First-principles data

Q: What does SevenNet-0 (machine-learned potential) give for SnGeO4 (#65)?
A: The lowest optical phonon at the zone centre (negative if imaginary) is 133.5 cm⁻¹.